A C atom (in C6H19AlN3; bonded to 3 H and N; C-N 1.44 Å; one of 4 alike) of reacted Al(NMe2)3 (turned into C6H19AlN3 (with H from the slab, on O)) on hydroxylated α-cristobalite SiO2(101) (single silanols, 4.9 OH/nm²) (coverage = 0.61/nm2) was studied in HSE06 ΔSCF on r2SCAN+rVV10 geometries (remark: its lab check passed, but had no case like this; other products may be lower), where its C 1s core-level binding energy (CLBE, from the surface's pre-adsorption vacuum level, aligned to one measured peak) equals 291.21 eV.